[r2SCAN] In2La4O (space group I4/mmm): elastic stiffness constant C33 = 74.27 GPa, elastic stiffness constant C44 = 18.63 GPa, Voigt-Reuss-Hill Poisson ratio ν_VRH = 0.299, polycrystalline longitudinal sound velocity = 3.803 km/s, transverse wave speed cT in a polycrystalline solid = 2.037 km/s, ΘD (elastic) = 217.3 K
[r2SCAN] CoNiAg2 (space group P-6m2): elastic stiffness constant C33 = 200.1 GPa, elastic stiffness constant C44 = 32.97 GPa, Voigt-Reuss-Hill Poisson ratio ν_VRH = 0.342, polycrystalline longitudinal sound velocity = 4.485 km/s, transverse wave speed cT in a polycrystalline solid = 2.197 km/s, ΘD (elastic) = 303.8 K
[PBEsol] Zr2GeC MAX phase (space group P63/mmc): elastic stiffness constant C33 = 265.5 GPa, elastic stiffness constant C44 = 107.9 GPa, Voigt-Reuss-Hill Poisson ratio ν_VRH = 0.251, polycrystalline longitudinal sound velocity = 6.376 km/s, transverse wave speed cT in a polycrystalline solid = 3.678 km/s, ΘD (elastic) = 481.2 K
[HSEsol] C2InSnTi4 (space group P-6m2): elastic stiffness constant C33 = 304.1 GPa, elastic stiffness constant C44 = 112.2 GPa, Voigt-Reuss-Hill Poisson ratio ν_VRH = 0.202, polycrystalline longitudinal sound velocity = 6.958 km/s, transverse wave speed cT in a polycrystalline solid = 4.251 km/s, ΘD (elastic) = 574.5 K
[r²SCAN+rVV10] Br6GeMn2 (space group P-31m): elastic stiffness constant C33 = 23.93 GPa, elastic stiffness constant C44 = 5.91 GPa, highest spin magnetic moment among all atomic sites = 4.504 μB, Voigt-Reuss-Hill Poisson ratio ν_VRH = 0.280
[PBEsol] Ge2SiTi6 (space group P-62m): elastic stiffness constant C33 = 191.8 GPa, elastic stiffness constant C44 = 96.69 GPa, Voigt-Reuss-Hill Poisson ratio ν_VRH = 0.261, polycrystalline longitudinal sound velocity = 6.848 km/s, transverse wave speed cT in a polycrystalline solid = 3.896 km/s, ΘD (elastic) = 515.0 K
[r2SCAN] Mg3Y3AuSi2 (space group P-62m): elastic stiffness constant C33 = 126.1 GPa, elastic stiffness constant C44 = 74.74 GPa, Voigt-Reuss-Hill Poisson ratio ν_VRH = 0.212, polycrystalline longitudinal sound velocity = 5.503 km/s, transverse wave speed cT in a polycrystalline solid = 3.326 km/s, ΘD (elastic) = 393.0 K
[PBEsol] LaPdPtGe2 (space group I-4m2), on the lattice of CaPdPtGe2: elastic stiffness constant C33 = 211.7 GPa, elastic stiffness constant C44 = 57.64 GPa, Voigt-Reuss-Hill Poisson ratio ν_VRH = 0.370, polycrystalline longitudinal sound velocity = 4.277 km/s, transverse wave speed cT in a polycrystalline solid = 1.944 km/s, ΘD (elastic) = 246.9 K
[PBEsol] AuBi (space group P63/mmc): elastic stiffness constant C33 = 160.8 GPa, elastic stiffness constant C44 = 27.98 GPa, Voigt-Reuss-Hill Poisson ratio ν_VRH = 0.393, polycrystalline longitudinal sound velocity = 2.971 km/s, transverse wave speed cT in a polycrystalline solid = 1.248 km/s, ΘD (elastic) = 143.7 K
[rev-vdW-DF2] BrHILu (space group P-3m1): elastic stiffness constant C33 = 32.12 GPa, elastic stiffness constant C44 = 6.93 GPa, Voigt-Reuss-Hill Poisson ratio ν_VRH = 0.248
[PBEsol] Zr2CoNiSb2 (space group P-4m2), on the lattice of Zr2CoNiBi2: elastic stiffness constant C33 = 210.4 GPa, elastic stiffness constant C44 = 56.02 GPa, Voigt-Reuss-Hill Poisson ratio ν_VRH = 0.254, polycrystalline longitudinal sound velocity = 5.001 km/s, transverse wave speed cT in a polycrystalline solid = 2.870 km/s, ΘD (elastic) = 352.5 K
[GAM] BiCl6Cs2Cu (space group I4/mmm), lattice parameters set to Cs2CuAuCl6 values: elastic stiffness constant C33 = 24.26 GPa, elastic stiffness constant C44 = 9.42 GPa, Voigt-Reuss-Hill Poisson ratio ν_VRH = 0.414, polycrystalline longitudinal sound velocity = 2.783 km/s, transverse wave speed cT in a polycrystalline solid = 1.067 km/s, ΘD (elastic) = 114.8 K
[PBEsol] TlRbLa2O4 (space group P-6m2), on the lattice of CsRbLa2O4: elastic stiffness constant C33 = 86.47 GPa, elastic stiffness constant C44 = 9.25 GPa, Voigt-Reuss-Hill Poisson ratio ν_VRH = 0.338, polycrystalline longitudinal sound velocity = 3.671 km/s, transverse wave speed cT in a polycrystalline solid = 1.817 km/s, ΘD (elastic) = 224.2 K
[PBEsol] AlInNa2S4 (space group I-4), lattice parameters set to Na2InAlSe4 values: elastic stiffness constant C33 = 19.19 GPa, elastic stiffness constant C44 = 18.89 GPa, Voigt-Reuss-Hill Poisson ratio ν_VRH = 0.201, polycrystalline longitudinal sound velocity = 3.842 km/s, transverse wave speed cT in a polycrystalline solid = 2.350 km/s, ΘD (elastic) = 255.1 K
[r2SCAN] Cs2IN3 (space group P4/mbm): elastic stiffness constant C33 = 23.62 GPa, elastic stiffness constant C44 = 8.39 GPa, Voigt-Reuss-Hill Poisson ratio ν_VRH = 0.267, polycrystalline longitudinal sound velocity = 2.570 km/s, transverse wave speed cT in a polycrystalline solid = 1.450 km/s, ΘD (elastic) = 153.6 K
[r2SCAN] Cs2MnBr4 (cesium tetrabromomanganate(II)) (space group I4/mmm) (remark: not the ground state): elastic stiffness constant C33 = 32.72 GPa, elastic stiffness constant C44 = 3.48 GPa, highest spin magnetic moment among all atomic sites = 4.637 μB, Voigt-Reuss-Hill Poisson ratio ν_VRH = 0.322, polycrystalline longitudinal sound velocity = 2.573 km/s, transverse wave speed cT in a polycrystalline solid = 1.319 km/s